Simulation summary

Calculations on the reaction GaCl3(g) → GaCl2* + Cl* (dissociative adsorption; GaCl2 goes to the As atom and Cl to the In atom) at two bonded surface atoms (bare In and bare As) on clean InAs(110) surface (A = 1.57 nm² per surface cell) with r²SCAN+rVV10 yield a ZPE shift of the forward reaction barrier, from the adsorbed state of -0.01 eV, a ZPE contribution to the saddle-point energy relative to the separated reactants of 0.01 eV, a change in the pre-reaction adsorption energy on including ZPE of 0.02 eV and a ZPE contribution to the overall reaction energy, from the separated reactants to the product of 0.01 eV.
With r²SCAN+rVV10, we obtain for the ligand transfer F* + SiCl2(CH3)2 → Cl* + SiFCl(CH3)2, which hands Cl to a top Ga atom (originally bonded to 3 F and 2 O) on β-Ga2O3(010) slab with a fluorinated surface holding 11.6 F per nm² (surface area of 1.37 nm² per cell) (remark: the surface is metastable, as it has a lower form) a difference in zero-point energy between the transition state and the adsorbed state (TS minus adsorbed) of 0.00 eV, a change in zero-point energy from the separated reactants to the transition state of 0.01 eV and a ZPE contribution to the adsorption energy of the unreacted adsorbed state of 0 eV.
Calculations on the etch step (*NH)SiF2(CH3) + HCl(g) → *NH2 + SiClF2(CH3)(g) (HCl breaking the last Si-N back bond) on single-silanol-terminated (101) surface of α-cristobalite SiO2 with a hydroxyl density of 4.9 nm⁻² (simulation cell of 1.63 nm²) with r²SCAN+rVV10 (remark: the saddle covers only a later part of the step) yield a zero-point energy term ΔZPE in the reaction barrier from the adsorbed state of 0.13 eV and a vibrational zero-point correction to the saddle-point energy relative to the infinitely separated reactants of 0.19 eV.
With r²SCAN+rVV10, we obtain for the reaction Al(CH3)3(g) → Al(CH3)2* + CH3* (dissociative adsorption; Al(CH3)2 goes to the As atom and CH3 to the Ga atom) at two bonded surface atoms (bare Ga and bare As) on GaAs (111)A (clean, 2x2 reconstruction) (A = 1.66 nm² per surface cell) a ZPE shift of the forward reaction barrier, from the adsorbed state of 0.00 eV, a ZPE contribution to the saddle-point energy relative to the separated reactants of 0.07 eV, a change in the pre-reaction adsorption energy on including ZPE of 0.07 eV and a ZPE contribution to the overall reaction energy, from the separated reactants to the product of 0.08 eV.